Computed values

Calculations on LuFeBC (P4mm) with r2SCAN yield a net magnetization of 0.46 μB per atom.